- AlScLa₂O₆ (No. 123): GGA-PBEsol hole effective mass mh* harmonically averaged over directions 0.742 mₑ
- Li4AgCl5 (R-3m), +2% uniaxial strain along [11-20]: r2SCAN+D3(BJ) (remark: doubtful) hole effective mass mh* harmonically averaged over directions 3.006 mₑ
- Al₂YLuO₆ (No. 225), in the LaYAl₂O₆ lattice: GGA-PBEsol hole effective mass mh* harmonically averaged over directions 0.747 mₑ
- SnSeS (No. 1), (001) in-plane biaxial strain of +1%, no out-of-plane cell relaxation: r2SCAN+D3(BJ) hole effective mass mh* harmonically averaged over directions 0.577 mₑ
- CrWSe₄ (No. 187): rev-vdW-DF2 hole effective mass mh* harmonically averaged over directions 1.401 mₑ
- ZrSiC₂ (No. 160), at 7.5 gigapascals: LAK hole effective mass mh* harmonically averaged over directions 0.778 mₑ
- In₂Sc₂YN₅ (No. 71), +1.6% isotropic strain within the (001) plane: r2SCAN meta-GGA (remark: doubtful) hole effective mass mh* harmonically averaged over directions 0.406 mₑ
- HfZrO4 (Pc), -3% biaxial strain in the (001) plane: BLYP (remark: doubtful) hole effective mass mh* harmonically averaged over directions 1.681 mₑ
- BiNbK₂O₆ (No. 225): GGA-PBE (remark: doubtful) hole effective mass mh* harmonically averaged over directions 1.449 mₑ
- rhombohedral lanthanum ferrite (No. 167): GGA-PBE hole effective mass mh* harmonically averaged over directions 0.630 mₑ, maximum atom-resolved spin moment 3.904 Bohr magnetons [experiment: LaFeO3 (Pnma): ordered moment = 4.6 μB (for Fe)]
- SnGeTi₄O₁₂ (No. 5): GGA-PBEsol (remark: doubtful) hole effective mass mh* harmonically averaged over directions 3.111 mₑ
- Ba₃AsPO₈ (No. 160), [0001] axis strained uniaxially by +4.5%: PBEsol+D3 hole effective mass mh* harmonically averaged over directions 2.628 mₑ